Simulation summary

Sr2Ga3Al5 (P2, monoclinic), ε = -3.6% along [001], all other strain components zero
functional: GGA-PBEsol
mean density of states in a window of roughly ±0.2 eV centred on EF: 0.222 states/eV per atom
strain-induced change in total energy: 10.91 meV per atom
stress along the uniaxial loading direction (positive for tension): -4.657 GPa

PbSiAs2 (R3m, rhombohedral)
functional: DFT-LDA
mean density of states in a window of roughly ±0.2 eV centred on EF: 0.149 states/eV per atom

WNbS2Se2 (P3m1, trigonal), +3% biaxial strain in (0001), no Poisson relaxation
functional: optB88-vdW
mean density of states in a window of roughly ±0.2 eV centred on EF: 0.511 states/eV per atom

IrCo3Si4 (Pm, monoclinic), lattice fixed to that of IrPd3Si4
functional: DFT-LDA
mean density of states in a window of roughly ±0.2 eV centred on EF: 0.819 states/eV per atom
largest single-site spin moment (m_max): 0.001 Bohr magnetons